First-principles data

amorphous Al0.94Si0.06O0.966N0.376 by r2SCAN+rVV10 (remark: a learned potential made the glass) → average Born effective charge of Al 2.70 e, average Born effective charge of N -2.23 e, average Born effective charge of O -1.94 e, average Born effective charge of Si 3.06 e
an amorphous solid of 62.5% Si3N4, 37.5% AlN by moles by r2SCAN+rVV10 (remark: a learned potential made the glass) → average Born effective charge of Al 2.78 e, average Born effective charge of N -2.50 e, average Born effective charge of Si 3.27 e
amorphous 41.4HfO2·14.9La2O3·29.9SiO2·13.8TiO2 by r2SCAN+rVV10 (remark: a learned potential made the glass) → average Born effective charge of Hf 4.82 e, average Born effective charge of La 4.21 e, average Born effective charge of O -2.28 e, average Born effective charge of Si 3.44 e, average Born effective charge of Ti 4.51 e
amorphous B48C13N39 (mass density 3.109 g cm⁻³) by r2SCAN+rVV10 (remark: a learned potential made the glass; the glass is under strong stress) → average Born effective charge of B 1.97 e, average Born effective charge of C -0.76 e, average Born effective charge of N -2.20 e
amorphous 46HfO2·39.1SiO2·14.9Al2O3 by r2SCAN+rVV10 (remark: a learned potential made the glass) → average Born effective charge of Al 2.89 e, average Born effective charge of Hf 4.62 e, average Born effective charge of O -2.01 e, average Born effective charge of Si 3.45 e
amorphous 84.4SiO2·15.6La2O3 by r2SCAN+rVV10 (remark: a learned potential made the glass) → average Born effective charge of La 3.91 e, average Born effective charge of O -1.85 e, average Born effective charge of Si 3.27 e
amorphous 63.9Ga2O3·36.1SnO2 by r2SCAN+rVV10 (remark: a learned potential made the glass) → average Born effective charge of Ga 3.01 e, average Born effective charge of O -2.00 e, average Born effective charge of Sn 4.01 e
amorphous Si0.59B0.32Al0.09O1.638N0.105 by r2SCAN+rVV10 (remark: a learned potential made the glass) → average Born effective charge of Al 2.61 e, average Born effective charge of B 2.17 e, average Born effective charge of N -1.86 e, average Born effective charge of O -1.61 e, average Born effective charge of Si 3.21 e
amorphous 41.8La2O3·44HfO2·7.1ZrO2·7.1TeO2 by r2SCAN+rVV10 (remark: a learned potential made the glass) → average Born effective charge of Hf 4.73 e, average Born effective charge of La 4.16 e, average Born effective charge of O -2.56 e, average Born effective charge of Te 3.73 e, average Born effective charge of Zr 5.05 e
amorphous Si45C23N11H21 (at.%, mass density 2.408 g cm⁻³) by r2SCAN+rVV10 (remark: a learned potential made the glass) → average Born effective charge of C -2.51 e, average Born effective charge of H -0.52 e, average Born effective charge of N -2.85 e, average Born effective charge of Si 2.25 e
amorphous Ge32As7Se61 by r2SCAN+rVV10 (remark: a learned potential made the glass) → average Born effective charge of As 1.17 e, average Born effective charge of Ge 2.34 e, average Born effective charge of Se -1.35 e
amorphous As24Te37Se39 by r2SCAN+rVV10 (remark: a learned potential made the glass) → average Born effective charge of As 1.88 e, average Born effective charge of Se -1.26 e, average Born effective charge of Te 0.05 e
amorphous 33.3Ga2O3·30.7SnO2·24ZnO·12ZrO2 by r2SCAN+rVV10 (remark: a learned potential made the glass) → average Born effective charge of Ga 3.00 e, average Born effective charge of O -2.07 e, average Born effective charge of Sn 4.00 e, average Born effective charge of Zn 2.18 e, average Born effective charge of Zr 4.92 e
amorphous 67HfO2·23.1ZrO2·9.9La2O3 by r2SCAN+rVV10 (remark: a learned potential made the glass) → average Born effective charge of Hf 4.94 e, average Born effective charge of La 4.29 e, average Born effective charge of O -2.54 e, average Born effective charge of Zr 5.07 e
amorphous Hf50Ba24Si18Zr8 oxynitride with 22% N by r2SCAN+rVV10 (remark: a learned potential made the glass) → average Born effective charge of Ba 2.83 e, average Born effective charge of Hf 4.49 e, average Born effective charge of N -2.78 e, average Born effective charge of O -2.34 e, average Born effective charge of Si 3.20 e, average Born effective charge of Zr 4.57 e
amorphous Al0.72Si0.28O0.82N0.547 by r2SCAN+rVV10 (remark: a learned potential made the glass) → average Born effective charge of Al 2.75 e, average Born effective charge of N -2.27 e, average Born effective charge of O -1.96 e, average Born effective charge of Si 3.11 e
amorphous Al0.73Hf0.27O1.251N0.256 by r2SCAN+rVV10 (remark: a learned potential made the glass) → average Born effective charge of Al 2.82 e, average Born effective charge of Hf 4.49 e, average Born effective charge of N -2.48 e, average Born effective charge of O -2.11 e
amorphous 59SnO2·20.5In2O3·20.5MgO by r2SCAN+rVV10 (remark: a learned potential made the glass) → average Born effective charge of In 3.29 e, average Born effective charge of Mg 2.13 e, average Born effective charge of O -2.06 e, average Born effective charge of Sn 3.96 e
amorphous Ca36B35Al29 oxide by r2SCAN+rVV10 (remark: a learned potential made the glass) → average Born effective charge of Al 2.61 e, average Born effective charge of B 2.04 e, average Born effective charge of Ca 2.34 e, average Born effective charge of O -1.76 e
amorphous Si0.65Y0.27Al0.08O1.327N0.332 by r2SCAN+rVV10 (remark: a learned potential made the glass) → average Born effective charge of Al 2.80 e, average Born effective charge of N -2.23 e, average Born effective charge of O -1.93 e, average Born effective charge of Si 3.23 e, average Born effective charge of Y 3.64 e
amorphous B41Al40Si19 oxide by r2SCAN+rVV10 (remark: a learned potential made the glass) → average Born effective charge of Al 2.79 e, average Born effective charge of B 2.24 e, average Born effective charge of O -1.66 e, average Born effective charge of Si 3.19 e
amorphous Ge34As30Te22Se14 by r2SCAN+rVV10 (remark: a learned potential made the glass) → average Born effective charge of As -0.18 e, average Born effective charge of Ge 1.88 e, average Born effective charge of Se -2.09 e, average Born effective charge of Te -1.34 e
amorphous Si58H42 (at.%, mass density 1.839 g cm⁻³) by r2SCAN+rVV10 (remark: a learned potential made the glass) → average Born effective charge of H -0.55 e, average Born effective charge of Si 0.40 e
amorphous 54.8HfO2·26.9ZrO2·7.5Al2O3·10.8TiO2 by r2SCAN+rVV10 (remark: a learned potential made the glass) → average Born effective charge of Al 3.05 e, average Born effective charge of Hf 5.03 e, average Born effective charge of O -2.47 e, average Born effective charge of Ti 4.74 e, average Born effective charge of Zr 5.11 e
amorphous 47.2Ta2O5·15.4Bi2O3·26TiO2·11.4BaO by r2SCAN+rVV10 (remark: a learned potential made the glass) → average Born effective charge of Ba 2.98 e, average Born effective charge of Bi 4.50 e, average Born effective charge of O -2.52 e, average Born effective charge of Ta 6.03 e, average Born effective charge of Ti 4.86 e
amorphous Si53Zn18B16Al13 oxide by r2SCAN+rVV10 (remark: a learned potential made the glass) → average Born effective charge of Al 2.71 e, average Born effective charge of B 2.14 e, average Born effective charge of O -1.64 e, average Born effective charge of Si 3.18 e, average Born effective charge of Zn 2.01 e
amorphous 38.9Al2O3·47.2HfO2·13.9TiO2 by r2SCAN+rVV10 (remark: a learned potential made the glass) → average Born effective charge of Al 2.97 e, average Born effective charge of Hf 4.76 e, average Born effective charge of O -2.17 e, average Born effective charge of Ti 4.52 e
amorphous 45.4ZnO·30.9SiO2·20.6WO3·3.1In2O3 by r2SCAN+rVV10 (remark: a learned potential made the glass) → average Born effective charge of In 3.51 e, average Born effective charge of O -1.80 e, average Born effective charge of Si 3.31 e, average Born effective charge of W 4.75 e, average Born effective charge of Zn 2.22 e
amorphous 61SiO2·39CaO by r2SCAN+rVV10 (remark: a learned potential made the glass) → average Born effective charge of Ca 2.35 e, average Born effective charge of O -1.74 e, average Born effective charge of Si 3.10 e
amorphous N40Si30B15H15 at 2.541 g/cm³ by r2SCAN+rVV10 (remark: a learned potential made the glass) → average Born effective charge of B 1.84 e, average Born effective charge of H -0.45 e, average Born effective charge of N -2.49 e, average Born effective charge of Si 2.62 e
amorphous Si0.8B0.2O0.391N1.006 by r2SCAN+rVV10 (remark: a learned potential made the glass) → average Born effective charge of B 2.07 e, average Born effective charge of N -2.25 e, average Born effective charge of O -1.93 e, average Born effective charge of Si 3.26 e
amorphous 42.1In2O3·16.7Al2O3·25.4ZnO·15.9SnO2 by r2SCAN+rVV10 (remark: a learned potential made the glass) → average Born effective charge of Al 2.84 e, average Born effective charge of In 3.24 e, average Born effective charge of O -2.08 e, average Born effective charge of Sn 3.98 e, average Born effective charge of Zn 2.15 e